{"formula": "antifluorite diberyllium boride", "sg": "Fm-3m", "xc": "r²SCAN", "total magnetic moment per atom [Bohr magnetons per atom]": 0.00}
{"formula": "orthorhombic lanthanum tungsten nitride (LaWN3)", "sg": "Ima2", "xc": "r²SCAN", "total magnetic moment per atom [Bohr magnetons per atom]": 0.00}